Within rev-vdW-DF2, TaMoSTe3 [P3m1, trigonal] is found to have an average DOS within approximately ±0.2 eV of the Fermi level of 0.617 states/eV per atom.
A freestanding sheet of SnCuO2 was studied in DFT-PBE (remark: doubtful), where its average DOS within approximately ±0.2 eV of the Fermi level equals 0.255 states/eV per atom.
TaVN2 [Imm2, orthorhombic] was studied in AM05, where its average DOS within approximately ±0.2 eV of the Fermi level equals 0.099 states/eV per atom.
Ge2Ga2Te5 [P-3m1, trigonal] was studied in rev-vdW-DF2, where its average DOS within approximately ±0.2 eV of the Fermi level equals 0.396 states/eV per atom.
Within DFT-PBE, WTaSiN [Pmm2] is found to have an average DOS within approximately ±0.2 eV of the Fermi level of 0.380 states/eV per atom and an average Fermi velocity of 4.527 10⁵ m/s.
BaNi2P2 [I4/mmm] was studied in PBEsol+SOC, where its average DOS within approximately ±0.2 eV of the Fermi level equals 0.738 states/eV per atom.
HfNbC2 [P4/mmm, tetragonal] ((100) biaxial strain, ε = +1.6%) was studied in WC, where its average DOS within approximately ±0.2 eV of the Fermi level equals 0.315 states/eV per atom and its average Fermi velocity equals 6.806 10⁵ m/s.
Within DFT-PBE, TiNb3Li4 [Im-3m, cubic] ((111)-plane biaxial strain: -3%, cell clamped out of plane) is found to have an average DOS within approximately ±0.2 eV of the Fermi level of 0.501 states/eV per atom.
CrTaTe4 [P2/m, monoclinic] was studied in DFT-r2SCAN, where its average DOS within approximately ±0.2 eV of the Fermi level equals 0.262 states/eV per atom, its spin polarization near EF equals -11.01 % and its largest atomic spin magnetic moment equals 3.082 μ_B.
MoSbI [P-6m2, hexagonal] (at 1.5 GPa) was studied in SCAN, where its average DOS within approximately ±0.2 eV of the Fermi level equals 0.986 states/eV per atom.
ordered Sn0.25Si0.25Ge0.5 [Fmm2, orthorhombic] ((001) biaxial strain, ε = +2%) was studied in LAK, where its average DOS within approximately ±0.2 eV of the Fermi level equals 0.017 states/eV per atom.
Within rSCAN, Na4MnN2S [P4/mmm, tetragonal] is found to have an average DOS within approximately ±0.2 eV of the Fermi level of 0.239 states/eV per atom.